Task: estimate the r2SCAN on r2SCAN+rVV10 geometries result for a surface Cu atom (bonded to 9 Cu, and to Si of the adsorbate; level with the adsorbate-free surface's top heavy atom; one of 2 alike) beside reacted Si2Cl6 (split into Cl5Si2 (on Cu) and Cl (on Cu)) on pristine Cu(111) (surface coverage 1.14 nm⁻²) (remark: other products may be lower).
Answer: net Bader charge of the copper atom in the ground state -0.03 e, Cu Bader charge (core-hole state, incl. hole charge) 0.48 e and CLS_max − CLS_min for Cu 2p3/2 over like atoms (initial state) 0.21 eV